Calculated properties

crystal; symmetry; case; method; remark; result
ordered Cd0.25Zn0.75Te(11-20); R3m; film 10.9 angstroms in thickness; GGA-PBEsol; -; E_surf 0.29 J/m2
ordered Ge0.75Si0.25; P21/m; neutral missing Ge atom (site 1 of 3), +2% biaxial epitaxial strain on (001), i.e. {10-10} of the hexagonal parent, 32-atom simulation cell, germanium-rich environment; GGA-PBEsol; -; energy of formation 2.57 eV
YLaSeS; R3m; -; r²SCAN; -; heat of formation -2.28 eV/atom
Cu2AuSiS4; I-42m; neutral Si-on-S antisite defect, 32-atom cell, chemical potentials of the pure elements; GGA-PBEsol; -; energy of formation 1.62 eV
chromium gallium carbide MAX phase; -; Sc substituting for Cr, 1 of 16 replaced; r²SCAN; doubtful: the cells may be in different spin or electronic states, so their differences needn't come from the stated change; substitution energy -3.20 eV
SrAu6Ga2; C2/m; neutral Sr vacancy, 36-atom cell; r2SCAN+SOC; -; density of states N(E) averaged over approximately E_F ± 0.4 eV 0.334 states/eV per atom
Zn3Ni7(100); C2/m; film 12.4 angstroms in thickness; r²SCAN; -; net spin moment 0.28 μB per atom
AlZnRhIr(110); F-43m; film 8.4 angstroms in thickness; r2SCAN+SOC; -; E_surf 2.21 J/m2
VMoCr2N4; P-6m2; -; GGA-PBEsol; without LO-TO splitting; highest Γ-point phonon frequency 650 cm^-1
Ta6Ru7; R-3m; (10-11) surface, 13.1 Å film; HISS; -; density of states N(E) averaged over approximately E_F ± 0.2 eV 0.594 states/eV per atom
Pd6Ca2Si; R-3m; -; r²SCAN; -; lowest zone-center optical phonon frequency (negative if imaginary) 76.35 cm^-1
HfLi3AuHg; P3m1; -; MACE-MPA-0 (machine-learned potential); -; "VRH shear modulus G 14.00 GPa; aggregate Young's modulus Y (VRH) 37.49 GPa; ω_max(Γ) of the simulation cell 346.7 cm^-1; Poisson's ratio (Voigt–Reuss–Hill average) 0.339; v_L (polycrystal) 2.538 km/s; polycrystalline shear wave velocity 1.253 km/s"
Al5Ag3; P2/m; -; r²SCAN; -; "lattice parameter a 6.651 Å; cell length b 2.988 Å; c 6.946 Å"
Ir2ZnGa; Fm-3m; Ge substituting for Ga, 1 in 8; PET-OMat-S (machine-learned potential); -; substitution energy 0.30 eV
AuAl; I4/mcm; (110) surface, 12.3 Å film; r²SCAN; -; "avg. NN distance r_NN 2.533 Å; film thickness (nucleus to nucleus) 10.35 Å; minimum distance between any two atoms 2.486 Å"
Zn2SrF6(11-20); P-31m; film 8.0 angstroms in thickness; HSE; -; "avg. NN distance r_NN 2.030 Å; film thickness (nucleus to nucleus) 7.182 Å; minimum distance between any two atoms 1.914 Å"
Sn2Fe2OsRuZr2; P-42m; -; GGA-PBEsol; -; cell volume per atom 15.6 Å³ per atom
Y2Sc3InN6; P3m1; -; r²SCAN; -; "lattice parameter a 3.311 Å; c 16.07 Å"
WNbSSe3; Pmn21; -; rVV10; without LO-TO splitting; highest Γ-point phonon frequency 358 cm^-1
Pd2Nb(010); Immm; film 5.9 angstroms in thickness; HSE03; -; work function 4.13 eV
Ga3B5N4As4; Cm; neutral As-on-Ga antisite defect (next to 1 N), 32-atom cell, chemical potentials of the pure elements; r2SCAN+rVV10; doubtful; energy of formation 1.03 eV
OsSrO3(001); C2/m; film 12.3 angstroms in thickness; HSE; -; calculated band-gap energy 0.58 eV
AuRhMg2(110); Fm-3m; film 8.9 angstroms in thickness; HSE; doubtful: it includes the strain energy of another functional's geometry; E_surf 1.18 J/m2
RhKS2; C2/m; -; r²SCAN; -; "VRH shear modulus G 39.59 GPa; aggregate Young's modulus Y (VRH) 100.5 GPa; second-order elastic constant C11 142.1 GPa; second-order elastic constant C12 51.38 GPa; second-order elastic constant C13 38.80 GPa; second-order elastic constant C33 115.0 GPa"